First-principles data

PBEsol on HSE06 geometries gives a complex of a substitutional Ca impurity at the Zr site and a substitutional Cl impurity at the O site in monoclinic zirconium dioxide (space group P21/c) (charge 0, spin 1/2, on the O site with 3 Zr at a mean 2.09 Å, about C1 symmetry, nucleus: Zr with 7 O at 2.05 to 2.25 Å, 4.5 Å from the atom with the most spin) (remark: this charge is never the stable one; the isotropic part lacks core polarization) an axial ⁹¹Zr hyperfine coupling b (A∥ = a + 2b) of -2.22 MHz.

r2SCAN on HSE06 geometries gives a complex of a substitutional Al impurity at the Hf site and a substitutional N impurity at the O site in HZO (space group Pc) (polar orthorhombic phase, Hf and Zr in alternate (001) planes, charge +1, spin 1/2, on the O site with 2 Hf and 1 Zr at a mean 2.11 Å, about C1 symmetry, nucleus: Zr with 6 O at 2.03 to 2.22 Å and 1 N at 2.36 Å, 2.36 Å from the atom with the most spin) (remark: the isotropic part lacks core polarization; in a test radical the isotropic part was over 25% off the all-electron value) an axial ⁹¹Zr hyperfine coupling b (A∥ = a + 2b) of 0.52 MHz.